First-principles data

compound  symmetry  functional  result  experiment
SrGeOS2  P2_12_12_1  r2SCAN+rVV10  heat of formation -1.75 eV/atom  -
TiBe3  R-3m  DFT (r2SCAN)  density 3.04 g/cc; decomposition energy (negative if stable) -2 meV atom⁻¹; cohesive energy E_c 4.26 eV/atom; total density of states (TDOS) at E_F 0.32 per eV per atom  density = 3.008 g/cm³ (X-ray density)
rhombohedral Ba2BiTaO6  -  HSEsol  magnetic moment 0.00 μB per atom  -
TaRhSb  F-43m  DFT (r2SCAN)  density 11.43 g/cc; cohesive energy E_c 5.60 eV/atom; total density of states (TDOS) at E_F 0.86 per eV per atom  -